{"formula": "LaYO2Te", "sg": "I4mm", "case": "at 300 K", "xc": "r²SCAN", "median phonon group velocity (heat-carrying modes, minimum-κ direction) [km/s]": 2.2, "median phonon scattering time for heat-carrying modes in the direction of poorest heat conduction [ps]": 14}
{"formula": "Mn2PS6", "sg": "P-31m, trigonal", "case": "at T = 600 K", "xc": "r2SCAN+rVV10", "median phonon group velocity (heat-carrying modes, minimum-κ direction) [km/s]": 1.7, "median phonon scattering time for heat-carrying modes in the direction of poorest heat conduction [ps]": 23}